Within ωB97M-V/SMD//B3LYP-D4, the aqueous cleavage of the Ti-N bond of Ti(NH2)3-NHTi(NH2)3 (a cluster model of a nitrogen-rich nitride of Ti) by acid hydrolysis with H3O⁺ (hydrolysis in 1 M etchant with 3 extra explicit solvent waters) (remark: this method missed its lab check; the metal has fewer neighbors than in many solids, so may react far more easily than its film; the metal may hold too few waters; ωB97M-V's barriers on metals are below measured ones; forms with a further bridge, which can be much lower, were left out) is found to have a gas-phase electronic component of the free-energy barrier at 25 °C of 99.2 kJ/mol, a continuum solvation component of the Gibbs free energy barrier at 25 °C of -48.7 kJ/mol, a ΔZPE‡ at 25 °C of -3.3 kJ/mol and a −TΔ‡S (25 °C) of 4.0 kJ/mol.